We ran HSE06 on r²SCAN geometries on an O atom (bonded to 2 Ga and 1 Zn; 3.93 Å from the defect) at an O vacancy (charge 0; the missing O was bonded to 3 Ga; nearest metals Ga at 1.6 Å, Ga at 1.6 Å, Ga at 2.3 Å, Ga at 3.3 Å and Ga at 3.7 Å) in Ga-Zn-O in the amorphous phase (Ga:Zn at. ratio 5:1) (remark: such values missed their lab check; a learned potential made the glass; the sign means little, as η is near 1) and found that its ¹⁷O quadrupole coupling constant (C_Q) is -5.62 MHz.
When an O atom (bonded to 2 Ga and 1 Zn; to 1 In, 2 Ga and 1 Zn without the defect; 3.92 Å from the defect) at interstitial H (charge +1; as a hydroxyl; nearest metals Ga at 2.4 Å, Ga at 2.5 Å, Zn at 2.7 Å, Ga at 3.0 Å and Ga at 3.1 Å) in InGaZnO4 in the amorphous state is calculated with LAK on r²SCAN geometries (remark: such values missed their lab check; a learned potential made the glass), the ¹⁷O quadrupole coupling constant (C_Q) is 4.31 MHz.
When an O atom (bonded to 3 In and 1 Zn; 2.43 Å from the defect) at an O vacancy holding one H (charge -1; as H on metal; the missing O was bonded to 3 In and 1 Zn; nearest metals In at 1.7 Å, In at 2.3 Å, In at 2.5 Å, In at 2.5 Å and Zn at 3.5 Å) in In-Zn-O in the amorphous phase (In:Zn at. ratio 1:1) is calculated with r²SCAN (remark: such values missed their lab check; a learned potential made the glass; it may ionize in a larger cell; metals trap two of the electrons, and in HSE06 such forms are almost never as stable as charge +1), the ¹⁷O quadrupole coupling constant (C_Q) is -1.40 MHz and the asymmetry parameter of the nuclear quadrupole interaction is 0.37.
When an O atom (bonded to 1 In, 2 Ga and 1 Zn; 2.40 Å from the defect) at an O vacancy (charge 0; the missing O was bonded to 2 Ga and 1 Zn; nearest metals Ga at 1.4 Å, Ga at 1.5 Å, Zn at 2.1 Å, Ga at 2.8 Å and Ga at 3.7 Å) in amorphous 2:1:1 indium-gallium-zinc oxide is calculated with r²SCAN (remark: such values missed their lab check; a learned potential made the glass), the ¹⁷O quadrupole coupling constant (C_Q) is 4.23 MHz and the asymmetry parameter of the nuclear quadrupole interaction is 0.47.
When an O atom (bonded to 3 Ga at 1.83 to 2.02 Å) in Ga2O3 in the amorphous state (defect-free, quenched sample 2) is calculated with HSE06 on r²SCAN geometries (remark: such values missed their lab check; a learned potential made the glass), the ¹⁷O quadrupole coupling constant (C_Q) is 6.00 MHz.
We ran LAK on r²SCAN geometries on an O atom (bonded to 1 In, 1 Ga and 1 Zn; 2.38 Å from the defect) at an O vacancy holding two H (charge 0; as two H on metals; the missing O was bonded to 2 In, 1 Ga and 1 Zn; nearest metals In at 2.1 Å, In at 2.1 Å, Ga at 2.3 Å, Zn at 2.8 Å and Ga at 3.3 Å) in amorphous In-Ga-Zn oxide (In:Ga:Zn = 3:1:2) (remark: such values missed their lab check; a learned potential made the glass; includes a lasting rearrangement of the glass) and found that its ¹⁷O quadrupole coupling constant (C_Q) is 5.22 MHz.
When an O atom (bonded to 1 In, 1 Ga and 1 Zn; 2.63 Å from the defect) at interstitial H (charge -1; as H on metal; nearest metals Zn at 1.7 Å, Ga at 1.7 Å, Zn at 2.9 Å, Zn at 3.0 Å and In at 3.3 Å) in amorphous In-Ga-Zn oxide (In:Ga:Zn = 1:1:2) is calculated with HSE06 on r²SCAN geometries (remark: such values missed their lab check; a learned potential made the glass; usually not the lowest form at this charge; includes a lasting rearrangement of the glass), the ¹⁷O quadrupole coupling constant (C_Q) is 4.84 MHz.
When an O atom (bonded to 1 In and 3 Zn; 3.87 Å from the defect) at interstitial H (charge -1; as a hydroxyl; nearest metals Ga at 2.4 Å, Zn at 2.5 Å, Zn at 2.6 Å, Ga at 2.8 Å and Ga at 3.0 Å) in amorphous 1:1:4 indium-gallium-zinc oxide is calculated with r²SCAN (remark: such values missed their lab check; a learned potential made the glass; it may ionize in a larger cell; metals trap two of the electrons, and in HSE06 such forms are almost never as stable as charge +1), the ¹⁷O quadrupole coupling constant (C_Q) is 1.72 MHz and the asymmetry parameter of the nuclear quadrupole interaction is 0.89.